formula	space group	case	theory	remark	result
ordered Sn₀.₄Ge₀.₂Si₀.₄	C2/m, #12	phosphorus on the germanium site, 1 out of 6	optB86b-vdW	doubtful: it includes the strain energy of another functional's geometry	substitutional energy 0.21 eV
B2 RuAl	Pm-3m	Nb substituting for Al, 1 in 16	HSE06	-	density of states N(E) averaged over approximately E_F ± 0.4 eV 0.549 states/eV per atom
ordered Rb₀.₅Li₀.₅Br(100) surface	Immm, #71	8.5-Å-thick slab	HSE06	-	theoretical band gap 5.08 eV
Sn₂Si₄C₃Ge₃	Pm, #6	neutral antisite silicon on the tin sublattice (next to 1 C), 24 atoms/cell	PBEsol	-	density of states N(E) averaged over approximately E_F ± 0.4 eV 0.254 states/eV per atom
SrAuAg	P-6m2	(11-20) surface, 4.7 Å film	r2SCAN	-	workfunction 3.85 eV
Mg₃Sc₂Ru	P4/mmm, #123	calcium on the magnesium site (next to 12 Mg), 1 out of 27	r2SCAN	-	substitutional energy 0.25 eV
Ru2Al3	I4/mmm	Sb substituting for Ru, 1 in 10	HSE06	doubtful: the average over energy may be far from the value at the Fermi level itself, and can even change the other way	density of states N(E) averaged over approximately E_F ± 0.4 eV 0.219 states/eV per atom
C14 Laves phase BaMg₂	-	neutral missing magnesium atom (12-fold site), 36 atoms/cell	HSEsol	-	density of states N(E) averaged over approximately E_F ± 0.4 eV 0.695 states/eV per atom
Cs₄Co₂Se₃SF₂	Cm, #8	-	PBEsol	-	compression modulus 51 GPa
Hf₂Ga₂Al(100) surface	Fdd2, #43	9.3-Å-thick slab	HSE06	-	workfunction 4.03 eV
La2InGe	Amm2	(110) surface, 9.4 Å film	HISS	doubtful: it includes the strain energy of another functional's geometry	E_surf 0.85 J/m^2
La₂Cu₄GeSbP₂	I2₁2₁2₁, #24	-	r2SCAN+SOC	doubtful: it includes the strain energy of another functional's geometry	mixing energy relative to La₂Cu₄GeSb₃ and La₂Cu₄GeP₃ in the P4̄m2 structure 1.256 meV per atom
Sr₃Fe₂O₇	I4/mmm, #139	nitrogen on the oxygen site (site 1 of 3), 1 out of 28	PBEsol	-	density of states N(E) averaged over approximately E_F ± 0.4 eV 0.283 states/eV per atom; near-E_F spin polarization -24.88 %; cell spin magnetic moment 25.23 Bohr magnetons; maximum site-projected spin moment 2.566 Bohr magnetons
IrIn₅	I4/mcm, #140	neutral missing indium atom (9-fold site), supercell of 24 atoms, under iridium-rich conditions	MACE-MPA-0 (machine-learned potential)	-	formation energy E_f 0.12 eV
SnGe₂SiTe₄S₄	P2, #3	-	PBEsol	-	formation energy -0.19 eV atom⁻¹
Sc₆Au₅Ag(010) surface	Cmmm, #65	21.5-Å-thick slab	PBEsol	-	E_surf 1.25 J/m^2